DFT results

formula & symmetry & functional & average plasma frequency ωp [eV] \\
\hline
Ba4Nb3O10 & I4/mmm & r2SCAN, from the Fermi surface & 3.42 \\